Computed values

La₂Mn₃AuSi₄ in P-4m2, tetragonal by DFT-LDA => spin polarization near EF -18.37 %, largest atomic spin magnetic moment 2.416 μ_B